Computed values

crystal	space group	case	functional	result
V4WC4N	R-3m	-	HSE	DOS near EF (about ±0.2 eV) 0.387 states/eV per atom
HgSe2	Fm-3m, cubic	-	GGA-PBEsol	V/N 24.6 A^3/atom
CdPb2SnTe4	R3m, rhombohedral	under 1 GPa pressure	GGA-PBEsol	V/N 30.5 A^3/atom
AuFO	C2/m, monoclinic	-	HSE	DOS near EF (about ±0.2 eV) 0.434 states/eV per atom